First-principles data

a-Al2O3 with OH coverage of 7.2 nm⁻², surface Al atom (bonded to 4 O, and to F of the adsorbate; 1.4 Å below the adsorbate-free surface's top heavy atom) beside reacted MoF6 (split into F5MoO (with O from the slab, with no bond to the surface) and F (on Al)), θ = 0.90 nm⁻²; HSE06 ΔSCF on r²SCAN+rVV10 geometries (remark: its lab check passed, but had no case like this; one small patch, and a learned potential made the glass; the surface is metastable, as it has a lower form; includes a rearrangement of the slab; other products may be lower); Al 2p3/2 binding energy shift relative to the substrate peak: 0.41 eV